At the HSE06 level, Cd3Te2Se (space group Cc, no. 9) shows a calculated least direct gap of 1.47 eV and a calculated band gap with spin-orbit coupling of 1.23 eV.

At the r2SCAN level, CuAgSe2 (space group P21/c, no. 14) shows a net moment of 0.00 μB/atom.